Simulation summary

Ti3FeIr2 (P4/mmm), (110) surface, 4.1 Å film | r2SCAN+SOC | density of states within about 0.2 eV of the Fermi level: 1.003 states/eV per atom | largest spin moment on one atom: 2.688 μB | largest orbital moment on one atom, in size: 0.071 μB
CaMg3 (P63/mmc), (10-10) surface, 11.7 Å film | PBEsol (remark: doubtful) | density of states within about 0.2 eV of the Fermi level: 0.650 states/eV per atom
Sc4HfN4 (R-3m) | HSE03 | density of states within about 0.2 eV of the Fermi level: 0.300 states/eV per atom
Ni₄ZnAl₃ (P4/mmm, tetragonal) | AM05 | density of states within about 0.2 eV of the Fermi level: 0.442 states/eV per atom